Simulation summary

C6Br4O6Ru2 (space group #12) by PET-OMat-S+D3(BJ) (machine-learned potential) => softest optical mode frequency at q = 0 (negative if unstable) 40.17 1/cm